DFT results

Q: What does r2SCAN + T-matrix and Boltzmann transport give for Pb on In's site in ZnInGaO4 (space group R3m) (ordered model, charge +1, no free-carrier scattering, 1e20 defects/cm³) (remark: this method missed its lab check on dopants that give free carriers; the defect's scattering is probably a little low; the real, disordered material conducts heat much less well)?
A: The average phonon-defect scattering rate at 0.5 THz due to force-constant changes only is 0.0037 ns⁻¹, the average phonon-defect scattering rate at 1 THz due to force-constant changes only is 0.048 ns⁻¹, the average phonon-defect scattering rate at 1.5 THz due to force-constant changes only is 0.22 ns⁻¹, the average phonon-defect scattering rate at 2 THz due to force-constant changes only is 0.59 ns⁻¹, the average phonon-defect scattering rate at 3 THz due to force-constant changes only is 22 ns⁻¹ and the average phonon-defect scattering rate at 4 THz due to force-constant changes only is 14 ns⁻¹.